Calculations on AgIn<sub>2</sub>AsTe<sub>2</sub> (I-4m2) with DFT (PBEsol) yield an elastic stiffness constant C<sub>44</sub> of 22.79 GPa, a Poisson's ratio (Hill) of 0.341, a longitudinal sound velocity v<sub>l</sub> (polycrystalline) of 3.459 km s⁻¹, a speed of sound (shear waves, polycrystal) of 1.698 km s⁻¹ and a Debye temperature from elastic constants of 180.0 K.
Calculations on MgY<sub>4</sub>Ga<sub>3</sub> (P4/mmm) with PET-OMat-S (machine-learned potential) yield an elastic stiffness constant C<sub>44</sub> of 51.89 GPa, a Poisson's ratio (Hill) of 0.316, a longitudinal sound velocity v<sub>l</sub> (polycrystalline) of 4.138 km s⁻¹, a speed of sound (shear waves, polycrystal) of 2.145 km s⁻¹ and a Debye temperature from elastic constants of 248.9 K.
With r2SCAN meta-GGA, we obtain for MnNiGa (I4mm) (remark: doubtful) an elastic stiffness constant C<sub>44</sub> of 84.59 GPa, a Poisson's ratio (Hill) of 0.330, a longitudinal sound velocity v<sub>l</sub> (polycrystalline) of 4.883 km s⁻¹, a speed of sound (shear waves, polycrystal) of 2.462 km s⁻¹ and a Debye temperature from elastic constants of 349.3 K.
Calculations on Ba<sub>3</sub>CaTe<sub>4</sub> (P4/mmm) with PET-OMAD-S+D3(BJ) (machine-learned potential) yield an elastic stiffness constant C<sub>44</sub> of 10.09 GPa, a Poisson's ratio (Hill) of 0.280, a longitudinal sound velocity v<sub>l</sub> (polycrystalline) of 3.426 km s⁻¹, a speed of sound (shear waves, polycrystal) of 1.893 km s⁻¹ and a Debye temperature from elastic constants of 187.2 K.
Calculations on SnSiSe<sub>3</sub> (R-3) with DFT (PBEsol) yield an elastic stiffness constant C<sub>44</sub> of 24.20 GPa, a highest Γ-point phonon frequency of the simulation cell of 358.8 cm-1, a Poisson's ratio (Hill) of 0.303, a longitudinal sound velocity v<sub>l</sub> (polycrystalline) of 3.574 km s⁻¹, a speed of sound (shear waves, polycrystal) of 1.900 km s⁻¹ and a Debye temperature from elastic constants of 218.3 K.
Calculations on CuHf<sub>2</sub>Bi<sub>3</sub> (P-4m2) with PET-OMat-S (machine-learned potential) yield an elastic stiffness constant C<sub>44</sub> of 35.39 GPa, a Poisson's ratio (Hill) of 0.302, a longitudinal sound velocity v<sub>l</sub> (polycrystalline) of 3.259 km s⁻¹, a speed of sound (shear waves, polycrystal) of 1.735 km s⁻¹ and a Debye temperature from elastic constants of 200.5 K.
With MACE-MPA-0 (machine-learned potential), we obtain for IrRuGe4 (P4/mmm) an elastic stiffness constant C<sub>44</sub> of 24.43 GPa, a Poisson's ratio (Hill) of 0.438, a longitudinal sound velocity v<sub>l</sub> (polycrystalline) of 4.177 km s⁻¹, a speed of sound (shear waves, polycrystal) of 1.393 km s⁻¹ and a Debye temperature from elastic constants of 182.4 K.
Calculations on In<sub>3</sub>GaP<sub>2</sub>Sb<sub>2</sub> (R3m) with SevenNet-0 (machine-learned potential) yield an elastic stiffness constant C<sub>44</sub> of 14.22 GPa, a Poisson's ratio (Hill) of 0.332, a hardness (Vickers, empirical estimate) of 2.410 GPa, a longitudinal sound velocity v<sub>l</sub> (polycrystalline) of 3.546 km s⁻¹, a speed of sound (shear waves, polycrystal) of 1.779 km s⁻¹ and a Debye temperature from elastic constants of 192.0 K.
With DFT (PBEsol), we obtain for MgScPtAu (F-43m) an elastic stiffness constant C<sub>44</sub> of 59.43 GPa, an intraband plasma frequency ω<sub>p</sub> (isotropic average) of 6.918 eV, an orientationally averaged ρλ figure of merit of 8.502 10⁻¹⁶ Ω m², a Poisson's ratio (Hill) of 0.355, a longitudinal sound velocity v<sub>l</sub> (polycrystalline) of 3.982 km s⁻¹ and a speed of sound (shear waves, polycrystal) of 1.887 km s⁻¹.
Calculations on Ti<sub>4</sub>GaC<sub>2</sub>P (P-6m2) with PET-OMat-S (machine-learned potential) yield an elastic stiffness constant C<sub>44</sub> of 125.8 GPa, a Poisson's ratio (Hill) of 0.217, a longitudinal sound velocity v<sub>l</sub> (polycrystalline) of 7.606 km s⁻¹, a speed of sound (shear waves, polycrystal) of 4.573 km s⁻¹ and a Debye temperature from elastic constants of 636.7 K.
Calculations on Mg<sub>4</sub>PdGa (I422) with PET-OMat-S (machine-learned potential) yield an elastic stiffness constant C<sub>44</sub> of 30.30 GPa and a Poisson's ratio (Hill) of 0.321.
With PET-OMAD-S (machine-learned potential), we obtain for Ti<sub>2</sub>HfC (P6<sub>3</sub>/mmc) an elastic stiffness constant C<sub>44</sub> of 37.06 GPa, a Poisson's ratio (Hill) of 0.292, a longitudinal sound velocity v<sub>l</sub> (polycrystalline) of 5.015 km s⁻¹, a speed of sound (shear waves, polycrystal) of 2.720 km s⁻¹ and a Debye temperature from elastic constants of 366.3 K.